{"formula": "tetragonal La4BiS7", "sg": "P-4m2", "case": "at 3 GPa", "xc": "GGA-PBEsol", "theoretical energy gap [eV]": 0.00}
{"formula": "monoclinic H2CdF4", "sg": "C2/m", "case": "on the lattice of H2HgF4", "xc": "HSE06+D3(BJ)", "theoretical energy gap [eV]": 6.26}
{"formula": "tetragonal MoB", "sg": "I4_1/amd", "case": "-4.5% uniaxial strain along [001]", "xc": "GGA-PBEsol", "theoretical energy gap [eV]": 0.00, "observed": "unstrained MoB (α, I41/amd): band gap = 0 eV (metallic, no gap)"}
{"formula": "cubic AgTaO3", "xc": "HSE06 hybrid DFT", "theoretical energy gap [eV]": 3.45}
{"formula": "rhombohedral MoPt2Al4", "sg": "R-3m", "xc": "HSE06 hybrid DFT", "theoretical energy gap [eV]": 0.00}
{"formula": "Cs2PtBi2", "sg": "Cmcm", "xc": "LC-ωPBE", "theoretical energy gap [eV]": 4.95}
{"formula": "monoclinic ZrTiSe2S2", "sg": "P2/m", "case": "+1.5% biaxial strain in the (100) plane, other dimensions held", "xc": "r2SCAN+D3(BJ)", "theoretical energy gap [eV]": 0.39}
{"formula": "tetragonal Pt6InAl", "sg": "P4/mmm", "xc": "HSE12s", "theoretical energy gap [eV]": 0.00}